Computed values

formula & system & theory & remark & result \\
\hline
the reaction Mo(N(CH3)2)4* → Mo(CH3NCH2)(N(CH3)2)3* + H* on Mo(110) precovered with 3.4 C2H5 per nm² & 1.75 nm² cell & rev-vdW-DF2 & this method missed its lab check on clean surfaces' barriers & barrier height from the adsorbed reactant to the transition state 0.45 eV; transition-state energy relative to the gas-phase reactant -1.90 eV; ΔΔE_TS (covered − clean, each vs. gas phase) 1.72 eV \\
loss of one H atom from adsorbed CCH2CH2CCCHCHC to the Ru(0001) surface, leaving CCHCH2CCCHCHC* and H* & - & rev-vdW-DF2 & this method missed its lab check & barrier height from the adsorbed reactant to the transition state 0.50 eV \\
bond-breaking step RhCl2* → RhCl* + chlorine adatom on rhodium (211) with a preadsorbed CO density of 5.6 nm⁻² & cell cross-section 1.07 nm^2 & optB88-vdW//rev-vdW-DF2 & the same calculation in rev-vdW-DF2 missed its lab check on clean surfaces' barriers & barrier height from the adsorbed reactant to the transition state 0.43 eV; transition-state energy relative to the separately adsorbed products 0.34 eV; ΔΔE_TS (covered − clean, each vs. gas phase) 0.73 eV \\
loss of one H atom from adsorbed SiHF to the Ir(111) surface, leaving SiF* and H* & - & rev-vdW-DF2 & this method missed its lab check; the saddle is mainly another motion than the bond's breaking & barrier height from the adsorbed reactant to the transition state 0.05 eV \\
loss of one F atom from adsorbed SiFN(CH3)2 to the surface, forming SiN(CH3)2* and F*, on Si-terminated MoSi2(112) in the tetragonal phase & - & rev-vdW-DF2 & this method missed its lab check; the surface itself rearranges & barrier height from the adsorbed reactant to the transition state 0.97 eV \\